Calculated properties

reaction Rh(EtCp)(CO)2* → Rh(cyclo[C(CHCH3)CHCHCHCH])(CO)2* + H* on Rh(111) precovered with 7.6 CO per nm², 1.57 nm² cell by harmonic transition-state theory on optB88-vdW//rev-vdW-DF2 (remark: the same calculation in rev-vdW-DF2 missed its lab check on clean surfaces' barriers; may be too fast, as any rise to the separated fragments isn't counted) → log10 kf(200 °C) in s⁻¹ 5.2, log10 kf(300 °C) in s⁻¹ 6.4, log10 kf(400 °C) in s⁻¹ 7.2
dissociation of adsorbed HCHO into adsorbed CH2 and O on PF3-precovered Ru(0001) (2.9 PF3 per nm²), 1.02 nm² cell by harmonic transition-state theory on r2SCAN+rVV10//rev-vdW-DF2 (remark: the same calculation in rev-vdW-DF2 missed its lab check on clean surfaces' barriers) → log10 kf(200 °C) in s⁻¹ 3.9, log10 kf(300 °C) in s⁻¹ 5.6, log10 kf(400 °C) in s⁻¹ 6.8, log10 of the reverse reaction rate per site in s⁻¹ at unit coverages and 300 °C -5.6
surface reaction Hf(NH)I3_ads → Hf(NH)I2_ads + I_ads on HfN(100), Hf/N termination by harmonic transition-state theory on r2SCAN+rVV10//rev-vdW-DF2 (remark: the same calculation in rev-vdW-DF2 missed its lab check on barriers) → log10 kf(200 °C) in s⁻¹ 5.7, log10 kf(300 °C) in s⁻¹ 6.9, log10 kf(400 °C) in s⁻¹ 7.8, log10 of the reverse reaction rate per site in s⁻¹ at unit coverages and 300 °C 9.5
CoH(PF3)4* → CoH(PF3)3* + PF3* over CoSi(100) terminated by Co and Si, I precoverage 3.8 nm⁻², 1.56 nm² cell by harmonic transition-state theory on r2SCAN+rVV10//rev-vdW-DF2 (remark: the same calculation in rev-vdW-DF2 missed its lab check on clean surfaces' barriers; the search may have missed a lower arrangement of the layer; the slab's lower magnetic state isn't used; may be too fast, as any rise to the separated fragments isn't counted) → log10 kf(200 °C) in s⁻¹ -3.6, log10 kf(300 °C) in s⁻¹ -0.8, log10 kf(400 °C) in s⁻¹ 1.1, log10 of the reactive sticking coefficient at 300 °C, neglecting site blocking by the layer -11.2
reaction Ti(N(CH3)2)2Cl2* → Ti(N(CH3)2)Cl2* + N(CH3)2* on Al-terminated γ-TiAl(110) precovered with 6.6 H per nm², 1.37 nm² cell by harmonic transition-state theory on RPBE//rev-vdW-DF2 (remark: the layer rearranges into a lower form than its reference; counts from the reactant's rearranged layer; may be too fast, as any rise to the separated fragments isn't counted) → log10 kf(200 °C) in s⁻¹ 6.5, log10 kf(300 °C) in s⁻¹ 7.8, log10 kf(400 °C) in s⁻¹ 8.7
reaction MoCp(CO)2(NO)* → Mo(cyclo[CCHCHCHCH])(CO)2(NO)* + H* on Mo(321) precovered with 1.8 (Cp) per nm², 1.67 nm² cell by harmonic transition-state theory on RPBE//rev-vdW-DF2 (remark: an adsorbed state may be short-lived; may be too fast, as any rise to the separated fragments isn't counted) → log10 kf(200 °C) in s⁻¹ 2.6, log10 kf(300 °C) in s⁻¹ 4.4, log10 kf(400 °C) in s⁻¹ 5.7
dissociation of SiH3CH3* into CH3* and SiH3* on the Si-terminated TaSi2(10-12) slab precovered by CH3O at 7.9 per nm², 1.53 nm² cell by harmonic transition-state theory on rev-vdW-DF2 (remark: this method missed its lab check on clean surfaces' barriers; the surface itself rearranges; the layer rearranges into a lower form than its reference; an adsorbed state may be short-lived; it may split as it lands; the layer has a lower arrangement that the search missed; the barrier may be too high, as the path starts above the reactants' lowest state; counts from the reactant's rearranged layer; the top may be too high, as its layer is in a higher form than the reactant's; the search may have missed a lower arrangement of the layer; may include a further rebuilding of the surface) → log10 kf(200 °C) in s⁻¹ -28.0, log10 kf(300 °C) in s⁻¹ -21.3, log10 kf(400 °C) in s⁻¹ -16.7
reaction dmap* → CH3N(CH3)CH2C(CH3)O* + H* on Al/Ni-terminated NiAl(110) precovered with 2.4 dmap per nm², 1.64 nm² cell, dmap: 1-dimethylamino-2-propoxide by harmonic transition-state theory on RPBE//rev-vdW-DF2 (remark: the layer rearranges into a higher form than its reference, and a lower one may exist; the layer has a lower arrangement that the search missed) → log10 kf(200 °C) in s⁻¹ -0.8, log10 kf(300 °C) in s⁻¹ 1.4, log10 kf(400 °C) in s⁻¹ 2.9
reaction SiH3CH3* → CH3* + SiH3* on Si-terminated MnP-type RhSi(011) (axes b < a < c) precovered with 4.4 PF3 per nm², 1.58 nm² cell by harmonic transition-state theory on optB88-vdW//rev-vdW-DF2 (remark: the same calculation in rev-vdW-DF2 missed its lab check on clean surfaces' barriers; only an estimate, as no saddle converged) → log10 kf(200 °C) in s⁻¹ -13.3, log10 kf(300 °C) in s⁻¹ -8.9, log10 kf(400 °C) in s⁻¹ -5.8, log10 of the reverse reaction rate per site in s⁻¹ at unit coverages and 300 °C -7.8, log10 of the reactive sticking coefficient at 300 °C, neglecting site blocking by the layer -20.6
elementary step Al(N(CH3)2)2I(ads) → Al(N(CH3)2)2(ads) + I(ads) on ZrAl3(110) (D0₂₃ structure, Al termination) by harmonic transition-state theory on rev-vdW-DF2 (remark: this method missed its lab check on barriers) → log10 kf(200 °C) in s⁻¹ 9.3, log10 kf(300 °C) in s⁻¹ 9.9, log10 kf(400 °C) in s⁻¹ 10.3, log10 of the reverse reaction rate per site in s⁻¹ at unit coverages and 300 °C 8.0, log10 of the reactive sticking coefficient at 300 °C 0.0
the reaction Ir(EtCp)(cod)* + H* → Ir(cod)* + EtCpH* on Ir(211) precovered with 5.5 H per nm², 1.82 nm² cell, EtCpH: 1-ethylcyclopentadiene, cod: 1,5-cyclooctadiene by harmonic transition-state theory on r2SCAN+rVV10//rev-vdW-DF2 (remark: the same calculation in rev-vdW-DF2 missed its lab check on clean surfaces' barriers; an adsorbate's ring lies on the surface, and has nearly left its metal; the barrier may be far too high, as the path may not begin at the reactant's lowest pose; the barrier may be too low, as DFT didn't follow the whole path; only an estimate, as no saddle converged; may be too fast, as any rise to the separated fragments isn't counted) → 200 °C forward rate constant per site at unit coverages, log10(k/s⁻¹) -16.3, 300 °C forward rate constant per site at unit coverages, log10(k/s⁻¹) -10.7, 400 °C forward rate constant per site at unit coverages, log10(k/s⁻¹) -6.7
NbBr5(ads) → NbBr4(ads) + Br(ads) on NbSi2(10-12) (Si termination, Cl precoverage 7.8 nm⁻²), 1.53 nm² cell by harmonic transition-state theory on RPBE//rev-vdW-DF2 (remark: the surface itself rearranges; an adsorbed state may be short-lived; the layer has a lower arrangement that the search missed; the layer rearranges into a higher form than its reference, and a lower one may exist; may be too fast, as any rise to the separated fragments isn't counted; the reactant is unbound in this method, so this means little) → log10 kf(200 °C) in s⁻¹ -3.4, log10 kf(300 °C) in s⁻¹ -0.6, log10 kf(400 °C) in s⁻¹ 1.4
Al(CH3)2Cl* → Al(CH3)Cl* + CH3* over Al3Sc(111) terminated by Al and Sc, I precoverage 5.2 nm⁻², 1.16 nm² cell by harmonic transition-state theory on optB88-vdW//rev-vdW-DF2 (remark: the same calculation in rev-vdW-DF2 missed its lab check on clean surfaces' barriers; the layer rearranges into a higher form than its reference, and a lower one may exist; may be too fast, as any rise to the separated fragments isn't counted) → log10 kf(200 °C) in s⁻¹ 2.6, log10 kf(300 °C) in s⁻¹ 4.2, log10 kf(400 °C) in s⁻¹ 5.3
surface reaction CH3CH2CH2_ads → CH3CHCH2_ads + H_ads on C54-type TiSi2(131) terminated by both Si and Ti atoms (axis convention a < b < c) by harmonic transition-state theory on optB88-vdW//rev-vdW-DF2 (remark: the same calculation in rev-vdW-DF2 missed its lab check on barriers) → log10 kf(200 °C) in s⁻¹ 8.4, log10 kf(300 °C) in s⁻¹ 9.4, log10 kf(400 °C) in s⁻¹ 10.2, log10 of the reverse reaction rate per site in s⁻¹ at unit coverages and 300 °C 10.5
the reaction NiCp(NO)* → Ni(Cp)* + NO* on Ni/Si-terminated NiSi(111) precovered with 1.9 (Cp) per nm², 1.54 nm² cell by harmonic transition-state theory on r2SCAN+rVV10//rev-vdW-DF2 (remark: the same calculation in rev-vdW-DF2 missed its lab check on clean surfaces' barriers; may be too fast, as any rise to the separated fragments isn't counted) → log10 kf(200 °C) in s⁻¹ 9.4, log10 kf(300 °C) in s⁻¹ 9.9, log10 kf(400 °C) in s⁻¹ 10.3, log10 of the reactive sticking coefficient at 300 °C, neglecting site blocking by the layer 0.0
reaction Mo((CH3)3CN)2(N(CH3)2)* → Mo((CH3)3CN)(N(CH3)2)* + (CH3)3CN* on Mo/Si-terminated tetragonal MoSi2(110) by harmonic transition-state theory on optB88-vdW//rev-vdW-DF2 (remark: the same calculation in rev-vdW-DF2 missed its lab check on barriers; the saddle has no imaginary mode on a rigid slab) → log10 kf(200 °C) in s⁻¹ 5.1, log10 kf(300 °C) in s⁻¹ 6.4, log10 kf(400 °C) in s⁻¹ 7.3, log10 of the reverse reaction rate per site in s⁻¹ at unit coverages and 300 °C -1.7
the reaction Ru(acac)(CO)* → Ru(acac)* + CO* on Al/Ru-terminated RuAl(110), acac: acetylacetonate by harmonic transition-state theory on r2SCAN+rVV10//rev-vdW-DF2 (remark: the same calculation in rev-vdW-DF2 missed its lab check on barriers; the slab's lower magnetic state isn't used) → log10 kf(200 °C) in s⁻¹ 7.1, log10 kf(300 °C) in s⁻¹ 8.2, log10 kf(400 °C) in s⁻¹ 9.1, log10 of the reverse reaction rate per site in s⁻¹ at unit coverages and 300 °C 7.3
elementary step MoF6* + * → MoF5* + F* on Mo5Si3(110) with Si termination by harmonic transition-state theory on optB88-vdW//rev-vdW-DF2 (remark: the same calculation in rev-vdW-DF2 missed its lab check on barriers; the saddle is mainly another motion than the bond's breaking; further bonds break past the saddle) → log10 kf(200 °C) in s⁻¹ 7.8, log10 kf(300 °C) in s⁻¹ 8.6, log10 kf(400 °C) in s⁻¹ 9.2, log10 of the reverse reaction rate per site in s⁻¹ at unit coverages and 300 °C -1.7, log10 of the reactive sticking coefficient at 300 °C 0.0
Al(CH3CH(CH2)CH3)Cl2* → AlCl2* + CH3CH(CH2)CH3* on the Al-terminated Ni2Al3(10-11) surface by harmonic transition-state theory on rev-vdW-DF2 (remark: this method missed its lab check on barriers) → log10 kf(200 °C) in s⁻¹ 2.2, log10 kf(300 °C) in s⁻¹ 4.0, log10 kf(400 °C) in s⁻¹ 5.3, log10 of the reverse reaction rate per site in s⁻¹ at unit coverages and 300 °C 5.5, log10 of the reactive sticking coefficient at 300 °C 0.0
the reaction ZrF4* → ZrF3* + F* on Si-terminated ZrSi2(021) (axes c < a < b) by harmonic transition-state theory on RPBE//rev-vdW-DF2 (remark: an earlier saddle may be higher; only an estimate, as no saddle converged; the reactant is unbound in this method, so this means little) → log10 kf(200 °C) in s⁻¹ 13.0, log10 kf(300 °C) in s⁻¹ 13.1, log10 kf(400 °C) in s⁻¹ 13.1
reaction SiO* → O* + Si* on Si-terminated Mo3Si(110) precovered with 17.7 Si per nm², 1.35 nm² cell by harmonic transition-state theory on rev-vdW-DF2 (remark: this method missed its lab check on clean surfaces' barriers; the surface itself rearranges; the barrier may be too high, as the path starts above the reactants' lowest state; the search may have missed a lower arrangement of the layer) → log10 kf(200 °C) in s⁻¹ 3.8, log10 kf(300 °C) in s⁻¹ 5.4, log10 kf(400 °C) in s⁻¹ 6.5, log10 of the reverse reaction rate per site in s⁻¹ at unit coverages and 300 °C 3.8
reaction Cu(cyclo[CH2CH2CHCHCH2CHCHCH])(hfac)* → Cu(hfac)* + cyclo[CH2CH2CHCHCH2CHCHCH]* on Al/Cu-terminated η2-CuAl(001) (axes b < c < a), hfac: hexafluoroacetylacetonate by harmonic transition-state theory on r2SCAN+rVV10//rev-vdW-DF2 (remark: the same calculation in rev-vdW-DF2 missed its lab check on barriers; close to its periodic image, so may depend on the cell's size; no saddle, and the path may rise further) → log10 kf(200 °C) in s⁻¹ 9.8, log10 kf(300 °C) in s⁻¹ 10.3, log10 kf(400 °C) in s⁻¹ 10.6
CH3C(CH)(CH3)NH2* → CH3C(C)(CH3)NH2* + H* on W(110) by harmonic transition-state theory on RPBE//rev-vdW-DF2 → log10 kf(200 °C) in s⁻¹ 11.2, log10 kf(300 °C) in s⁻¹ 11.6, log10 kf(400 °C) in s⁻¹ 11.9, log10 of the reverse reaction rate per site in s⁻¹ at unit coverages and 300 °C 4.2
reaction Mo(cyclo[CCHCHCHCH])* → Mo* + cyclo[CCHCHCHCH]* on Mo/N-terminated β-Mo2N(001) by harmonic transition-state theory on r2SCAN+rVV10//rev-vdW-DF2 (remark: the same calculation in rev-vdW-DF2 missed its lab check on barriers; DFT didn't follow the whole path) → log10 kf(200 °C) in s⁻¹ -3.6, log10 kf(300 °C) in s⁻¹ -0.6, log10 kf(400 °C) in s⁻¹ 1.6, log10 of the reverse reaction rate per site in s⁻¹ at unit coverages and 300 °C 5.4
the reaction Ta(CH3)3Cl2* → Ta(CH2)(CH3)2Cl2* + H* on Al-terminated Al3Ta(110) precovered with 3.6 CH3CH(CH2)CH3 per nm², 1.4 nm² cell by harmonic transition-state theory on rev-vdW-DF2 (remark: this method missed its lab check on clean surfaces' barriers; the layer rearranges into a higher form than its reference, and a lower one may exist; may be too fast, as any rise to the separated fragments isn't counted) → log10 kf(200 °C) in s⁻¹ -4.0, log10 kf(300 °C) in s⁻¹ -1.3, log10 kf(400 °C) in s⁻¹ 0.5, log10 of the reactive sticking coefficient at 300 °C, neglecting site blocking by the layer -15.4
decomposition of adsorbed SiBr3N(CH3)2 to adsorbed SiBr2N(CH3)2 and adsorbed Br on silicon-terminated HfSi(210) (indexed with b < c < a) by harmonic transition-state theory on r2SCAN+rVV10//rev-vdW-DF2 (remark: the same calculation in rev-vdW-DF2 missed its lab check on barriers; the saddle is mainly another motion than the bond's breaking) → log10 kf(200 °C) in s⁻¹ 9.4, log10 kf(300 °C) in s⁻¹ 9.7, log10 kf(400 °C) in s⁻¹ 10.0, log10 of the reactive sticking coefficient at 300 °C 0.0